Simulation summary

1. SiCl4 adsorbate on Si-terminated NbSi2(10-12) bearing 5.2 I atoms nm⁻², 1.53 nm² cell: rev-vdW-DF2 maximum Cl–Si bond distance in the adsorbate 2.04 Å
2. Si2Cl6 adsorbed on Si-terminated tetragonal MoSi2(112) precovered with 2.4 (CH3)3CN per nm², 1.65 nm² cell: rev-vdW-DF2 maximum Cl–Si bond distance in the adsorbate 2.05 Å, length of the Si–Si bond in the adsorbed state 2.34 Å